Calculated properties

1. A-type lanthana, nitrogen-nitrogen pair (NO–NO), charge -1, spin 1/2, on the O site with 6 La at a mean 2.73 Å and the O site with 4 La at a mean 2.39 Å, about Cs symmetry, nucleus: La with 2 N at 2.34 to 2.78 Å and 5 O at 2.37 to 2.83 Å, 2.78 Å from the atom with the most spin, mean of 2 alike: PBEsol on HSE06 geometries (remark: this charge is never the stable one; the isotropic part lacks core polarization) isotropic ¹³⁹La hyperfine coupling a -19.6 MHz, axial ¹³⁹La hyperfine coupling b (A∥ = a + 2b) 7.23 MHz